an adatom of Ni on free-standing monolayer 1T-PtS2
functional: HSE06
remark: the same atoms are lower as another defect; such sites, shapes and spins missed their lab check
height of the Ni atom above the sheet's outer atomic plane (charge +1): 1.28 Å
Bader charge of the Ni atom (charge +1): 0.65 e
distance from the Ni atom to its nearest neighbour, S (charge 0): 2.18 Å
height of the Ni atom above the sheet's outer atomic plane (charge 0): 1.00 Å
Bader charge of the Ni atom (charge 0): 0.58 e
net spin moment (charge -1): 1 μB